DFT results

The (010) surface of PdNi2Ge2 (Pm) (9.2 Å film) was studied in BLYP, where its D(E) averaged from about 0.2 eV below to about 0.2 eV above EF equals 0.561 states/eV per atom.
the CoAl12(0 0 1) surface (Im-3, #204) (7.4 Å film) was studied in optPBE-vdW (remark: doubtful: the k-mesh, or the interpolation on it, may be too coarse), where its D(E) averaged from about 0.2 eV below to about 0.2 eV above EF equals 0.505 states/eV per atom.
the RhCo2NiAl4(10-10) surface (R-3m, #166) (3.5 Å film) was studied in HSE06 hybrid DFT, where its D(E) averaged from about 0.2 eV below to about 0.2 eV above EF equals 0.320 states/eV per atom, its near-EF spin polarization equals 14.63 % and its largest single-site spin moment (m_max) equals 1.825 μ_B.
ZrTi2V2N5 (I4/mmm, #139) was studied in OFR2, where its D(E) averaged from about 0.2 eV below to about 0.2 eV above EF equals 0.576 states/eV per atom.
Ru3CuAl6 (Amm2, #38) was studied in DFT (PBEsol), where its D(E) averaged from about 0.2 eV below to about 0.2 eV above EF equals 0.351 states/eV per atom, its Hill shear modulus equals 84.33 GPa, its Young's modulus (Voigt–Reuss–Hill average) equals 217.4 GPa, its Poisson's ratio (Hill) equals 0.289, its isotropic aggregate VP equals 6.611 km s⁻¹ and its shear sound speed (polycrystalline) equals 3.602 km s⁻¹.
Within HSE06 hybrid DFT, a (010) thin film of ScZrZn3 (about 13 Å thick (on the ordered crystal's own axes), with Lu for the outermost Sc) is found to have a D(E) averaged from about 0.2 eV below to about 0.2 eV above EF of 0.464 states/eV per atom.
the RuPt2(0 0 1) surface (I4/mmm, #139) (5.8 Å film) was studied in HSE06 hybrid DFT (remark: doubtful), where its D(E) averaged from about 0.2 eV below to about 0.2 eV above EF equals 0.852 states/eV per atom.
The (110) surface of TaCuZn2 (P4mm) (7.9 Å film) was studied in mBEEF, where its D(E) averaged from about 0.2 eV below to about 0.2 eV above EF equals 0.533 states/eV per atom.
Within HSE06 hybrid DFT, the (101) surface of AuAgIn4 (P4/mmm) (15.1 Å film) is found to have a D(E) averaged from about 0.2 eV below to about 0.2 eV above EF of 0.370 states/eV per atom.
Within HSE03, the RbPdF6(11-20) surface (R-3m, #166) (7.7 Å film) (remark: doubtful: the cells may be in different spin or electronic states, so their differences needn't come from the stated change) is found to have a D(E) averaged from about 0.2 eV below to about 0.2 eV above EF of 0.558 states/eV per atom.
Within WC, PdAu2In (I-4m2, #119) is found to have a D(E) averaged from about 0.2 eV below to about 0.2 eV above EF of 0.400 states/eV per atom and an avg. Fermi velocity vF of 8.585 10⁵ m/s.
A (110) thin film of Y3Au2Zn (about 13 Å thick, with Cu for the outermost Au) was studied in DFT (PBEsol), where its D(E) averaged from about 0.2 eV below to about 0.2 eV above EF equals 0.855 states/eV per atom.